Simulation summary

| crystal | symmetry | method | shortest center-to-vertex distance in the Sc coordination polyhedron [Å] | longest Sc–X distance (X = first-shell neighbor) [Å] |
|---|---|---|---|---|
| La3Sc2N5 | C2/m | PBEsol | 2.211 | 2.635 |